Simulation summary

We ran LAK on r2SCAN geometries on a Zn atom (bonded to 4 O; 2.83 Å from the defect) at an O vacancy (charge +2; the missing O was bonded to 1 In, 1 Ga and 2 Zn; nearest metals In at 2.4 Å, Zn at 2.5 Å, Zn at 2.8 Å, Ga at 3.0 Å and Ga at 3.3 Å) in amorphous 1:3:2 indium-gallium-zinc oxide (remark: such values missed their lab check; a learned potential made the glass) and found that its ⁶⁷Zn C_Q is 26.0 MHz.
We ran HSE06 on r2SCAN geometries on a Zn atom (bonded to 4 O; 2.64 Å from the defect) at interstitial H (charge -1; as H on metal; nearest metals In at 1.8 Å, In at 1.9 Å, Zn at 2.6 Å, Ga at 2.8 Å and In at 3.4 Å) in a-InGaZnO$_4$ at a low density of 5.24 g/cm³ (remark: such values missed their lab check; a learned potential made the glass; usually not the lowest form at this charge; includes a lasting rearrangement of the glass) and found that its ⁶⁷Zn C_Q is 19.7 MHz.
We ran HSE06 on r2SCAN geometries on a Zn atom (bonded to 4 O; 3.74 Å from the defect) at interstitial H (charge -1; as a hydroxyl; nearest metals Ga at 2.3 Å, Ga at 2.5 Å, Ga at 2.6 Å, Zn at 3.1 Å and Zn at 3.1 Å) in amorphous oxide of Ga and Zn in the atomic ratio 1:2 (remark: such values missed their lab check; a learned potential made the glass; metals trap two of the electrons, and in HSE06 such forms are almost never as stable as charge +1) and found that its ⁶⁷Zn C_Q is 14.3 MHz.
When a Zn atom (bonded to 4 O; 2.98 Å from the defect) at interstitial H (charge +1; as a hydroxyl; nearest metals Zn at 2.4 Å, Zn at 2.5 Å, Zn at 2.6 Å, Zn at 2.6 Å and Zn at 2.7 Å) in amorphous oxide of In and Zn in the atomic ratio 1:5 is calculated with DFT-r2SCAN (remark: such values missed their lab check; a learned potential made the glass; includes a lasting rearrangement of the glass), the ⁶⁷Zn C_Q is -14.1 MHz and the asymmetry parameter η of the electric field gradient tensor is 0.30.
When a Zn atom (neighbours O at 1.93, 1.99, 2.02 and 2.05 Å; nearest metal Zn at 2.96 Å; 2.33 Å from the defect) at interstitial H (charge +1; as a hydroxyl; nearest metals Zn at 2.3 Å, Zn at 2.4 Å, Zn at 2.5 Å, Zn at 2.7 Å and Zn at 2.7 Å) in amorphous Ga-Zn oxide (Ga:Zn = 1:5) is calculated with LAK on r2SCAN geometries (remark: such values missed their lab check; a learned potential made the glass; includes a lasting rearrangement of the glass), the ⁶⁷Zn C_Q is 33.3 MHz and the asymmetry parameter η of the electric field gradient tensor is 0.29.
We ran DFT-r2SCAN on a Zn atom (bonded to 5 O; 3.88 Å from the defect) at an O vacancy holding one H (charge +1; as H on metal; the missing O was bonded to 1 In and 3 Zn; nearest metals In at 1.9 Å, Zn at 2.0 Å, Zn at 2.0 Å, Zn at 2.3 Å and Zn at 3.4 Å) in amorphous oxide of In and Zn in the atomic ratio 1:3 (remark: such values missed their lab check; a learned potential made the glass; includes a lasting rearrangement of the glass) and found that its ⁶⁷Zn C_Q is -22.3 MHz and its asymmetry parameter η of the electric field gradient tensor is 0.52.
We ran HSE06 on r2SCAN geometries on a Zn atom (bonded to 5 O at 1.98 to 2.23 Å) in amorphous 3:1:2 indium-gallium-zinc oxide (defect-free, quenched sample 3) (remark: such values missed their lab check; a learned potential made the glass) and found that its ⁶⁷Zn C_Q is 13.3 MHz.
We ran LAK on r2SCAN geometries on a Zn atom (bonded to 4 O; to 5 O without the defect; 3.78 Å from the defect) at interstitial H (charge -1; as a hydroxyl; nearest metals Zn at 2.5 Å, In at 2.7 Å, Ga at 2.7 Å, Ga at 2.9 Å and Ga at 3.0 Å) in amorphous 2:1:2 indium-gallium-zinc oxide (remark: such values missed their lab check; a learned potential made the glass; it may ionize in a larger cell; metals trap two of the electrons, and in HSE06 such forms are almost never as stable as charge +1; includes a lasting rearrangement of the glass) and found that its ⁶⁷Zn C_Q is 31.0 MHz.
When a Zn atom (bonded to 5 O; 2.29 Å from the defect) at an O vacancy holding one H (charge -1; as H on metal; the missing O was bonded to 2 In and 2 Zn; nearest metals In at 2.1 Å, Zn at 2.2 Å, Zn at 2.3 Å, In at 2.4 Å and In at 2.8 Å) in amorphous In-Ga-Zn oxide (In:Ga:Zn = 4:2:3) is calculated with LAK on r2SCAN geometries (remark: such values missed their lab check; a learned potential made the glass; it may ionize in a larger cell; metals trap two of the electrons, and in HSE06 such forms are almost never as stable as charge +1), the ⁶⁷Zn C_Q is 21.5 MHz.
We ran HSE06 on r2SCAN geometries on a Zn atom (bonded to 3 O; to 4 O without the defect; 2.76 Å from the defect) at interstitial H (charge -1; as a hydroxyl; nearest metals Zn at 2.5 Å, Zn at 2.5 Å, In at 2.5 Å, Zn at 2.6 Å and Zn at 2.8 Å) in amorphous In-Zn oxide (In:Zn = 1:2) (remark: such values missed their lab check; a learned potential made the glass; metals trap two of the electrons, and in HSE06 such forms are almost never as stable as charge +1) and found that its ⁶⁷Zn C_Q is 18.4 MHz.
When a Zn atom (bonded to 5 O; 3.98 Å from the defect) at interstitial H (charge -1; as H on metal; nearest metals Zn at 1.8 Å, In at 1.9 Å, Zn at 2.0 Å, Zn at 3.0 Å and In at 3.1 Å) in amorphous oxide of In and Zn in the atomic ratio 1:1 is calculated with LAK on r2SCAN geometries (remark: such values missed their lab check; a learned potential made the glass; it may ionize in a larger cell; usually not the lowest form at this charge; the sign means little, as η is near 1), the ⁶⁷Zn C_Q is -15.8 MHz.
When a Zn atom (bonded to 4 O; 3.82 Å from the defect) at an O vacancy holding two H (charge 0; as two H on metals; the missing O was bonded to 4 Zn; nearest metals Zn at 1.9 Å, Zn at 2.0 Å, Zn at 2.1 Å, Zn at 2.1 Å and Zn at 3.7 Å) in amorphous 1:1:4 indium-gallium-zinc oxide is calculated with LAK on r2SCAN geometries (remark: such values missed their lab check; a learned potential made the glass; includes a lasting rearrangement of the glass), the ⁶⁷Zn C_Q is 26.3 MHz.
When a Zn atom (bonded to 5 O at 2.02 to 2.22 Å) in amorphous 5:1:6 indium-gallium-zinc oxide (defect-free, quenched sample 2) is calculated with HSE06 on r2SCAN geometries (remark: such values missed their lab check; a learned potential made the glass), the ⁶⁷Zn C_Q is 24.8 MHz.
When a Zn atom (neighbours O at 1.92, 1.97 and 1.98 Å; H at 1.68 Å; nearest metal Ga at 3.04 Å; 1.68 Å from the defect) at interstitial H (charge -1; as H on metal; nearest metals Zn at 1.7 Å, In at 2.0 Å, In at 2.6 Å, Zn at 3.0 Å and Ga at 3.1 Å) in amorphous 1:2:1 indium-gallium-zinc oxide is calculated with DFT-r2SCAN (remark: such values missed their lab check; a learned potential made the glass; usually not the lowest form at this charge), the ⁶⁷Zn C_Q is 17.0 MHz and the asymmetry parameter η of the electric field gradient tensor is 0.62.